At the DFT-PBEsol level, an ordered alloy with gallium at a site fraction x = 1/16 on the molybdenum sublattice of Mo (Im-3m) (uncharged Mo15Ga ordered cell, symmetry Pm-3m, pulled along [100] under uniaxial stress) (remark: not checked against measurements; earlier instabilities weren't tested) shows an ideal tensile strength σ_ideal at the first Cauchy stress maximum of 24.6 GPa, a critical engineering strain εc at peak tensile stress of 12.5 % and a Δσ_ideal/σ_ideal(pure host) of -18.2 %.
At the DFT-r2SCAN level, the Σ51 (117)[1-10] symmetric tilt grain boundary in fcc Cu (pulled along its normal at 0 K with the lateral lattice held, 48-site bicrystal 2.5 Å across at its narrowest with boundaries 12 Å apart, 450 eV cutoff) (remark: not checked against measurements; usually a few % past an instability) shows an ideal tensile strength σ_max (peak normal stress) of 17.5 GPa.
According to HSE06 on r2SCAN geometries, rhombohedral GeTe (R3m) (polar rhombohedral, tensile loading along [10-11] with the other five stress components relaxed) (remark: the same calculation in r2SCAN missed its lab check; a rough estimate, from a coarse k-mesh; the functionals may not fail in the same way) has an ideal tensile strength estimated at the r2SCAN peak strain of 1.92 GPa.
According to DFT-r2SCAN, cubic InAs (F-43m) (under [210] uniaxial tensile stress) (remark: this method missed its lab check) has an ideal tensile strength σ_ideal at the first Cauchy stress maximum of 10.1 GPa and an ideal strength normalized by Young's modulus of 0.155.
According to DFT-PBEsol, an ordered alloy with Te on 1 of 16 W sites in W (Im-3m) (neutral W15Te cell of symmetry Pm-3m, in tension along [100], other stresses relaxed) (remark: not checked against measurements; earlier instabilities weren't tested) has an ideal tensile strength σ_ideal at the first Cauchy stress maximum of 22.7 GPa, a critical engineering strain εc at peak tensile stress of 13.8 % and a Δσ_ideal/σ_ideal(pure host) of -23.7 %.
At the DFT-PBEsol level, cubic BeSe (F-43m) (under [111] uniaxial tensile stress) (remark: the same calculation in r2SCAN missed its lab check) shows an ideal tensile strength σ_ideal at the first Cauchy stress maximum of 14.0 GPa.